Simulation summary

Within r2SCAN with HSE06 band edges, a phosphorus-on-gallium antisite defect (PGa) in chalcopyrite GaAs$_{0.5}$P$_{0.5}$ (space group I$\bar{4}$2d) is found to have an unpaired-electron count n$_{unp}$ at a net charge of +2 of 0.00, an unpaired-electron count n$_{unp}$ at a net charge of +1 of 1, an unpaired-electron count n$_{unp}$ at a net charge of 0 of 0.00, an unpaired-electron count n$_{unp}$ at a net charge of -1 of 1 and an unpaired-electron count n$_{unp}$ at a net charge of -2 of 0.00.